First-principles data

formula  space group  case  functional  remark  result
Zr3S2Se4  -  neutral S-on-Se antisite (site 2 of 2) in a sheet, 27-atom cell  HISS  -  calculated width of the largest electronic gap close to E_F 1.849 eV; calculated gap between the highest occupied and lowest unoccupied levels 1.849 eV
AuAg4  R-3m  -  HSE  -  calculated band gap E_g 0.00 eV
barium zirconium nitride BaZrN2  -  (100) film, about 10 Å thick, with Pb for the outermost Ba  sX-LDA  -  VBM depth below vacuum 4.60 eV
AlSCl  C2/m, #12  P on the S site, 1 in 12  HSE06+D3(BJ)  -  calculated width of the largest electronic gap close to E_F 2.453 eV; calculated gap between the highest occupied and lowest unoccupied levels 1.958 eV; net spin magnetization integrated over the cell 1 μB; largest on-site spin moment 0.350 μB
W3Se2Te4  P-6m2, #187  neutral Te vacancy (site 1 of 2), 36-atom cell  r²SCAN  -  calculated width of the largest electronic gap close to E_F 0.237 eV; calculated gap between the highest occupied and lowest unoccupied levels 0.237 eV
VCoPtPd  I-4m2  (100) surface, 3.7 Å film  PBEsol+DMFT  -  largest lasting magnetic moment of any d shell in the paramagnetic regime 0.557 μB; largest instantaneous d-shell magnetic moment 2.004 μB; quasiparticle mass enhancement 1.565
L12 Ir3Ti  Pm-3m, #221  Sc on the Ti site, 1 in 8  HSE  doubtful: it includes the strain energy of another functional's geometry  substitution energy 0.65 eV
Fe2CoNi intermetallic  R3m, #160  (11-20)-oriented surface, 4.9 Å film  HISS  -  largest on-site spin moment 3.371 μB
Al2Ni4Hf4SbAs  I-4, #82  -  r²SCAN  -  Hill-averaged shear modulus G_H 86.19 GPa; E_VRH 215.1 GPa; ΔE_mix vs. I-42d Hf2Ni2AlSb and I-42d Hf2Ni2AlAs 8.239 meV atom⁻¹; ν_H 0.248; polycrystalline longitudinal sound velocity 5.174 km s⁻¹; transverse sound velocity v_t of the polycrystalline aggregate 2.996 km s⁻¹
Al4Ga3InSbAs7  P1, #1  -  B1WC  -  calculated band gap E_g 1.22 eV
Sr4Cu4Si3Ge5  Cm  -  GAM  -  calculated band gap E_g 0.00 eV
sodium barium iridium hydride NaBaIrH6  F-43m, #216  Ti on the Ir site, 1 in 4  TASK  -  net spin magnetization integrated over the cell 1 μB; largest on-site spin moment 0.749 μB